* N_P substitutional impurity in free-standing 2D black phosphorus (phosphorene): r2SCAN+rVV10 (remark: not checked against measurements) formation energy when neutral (from N2 gas and black P) 0.67 eV, formation energy when neutral (with P from the monolayer itself and the rest from the elements) 0.76 eV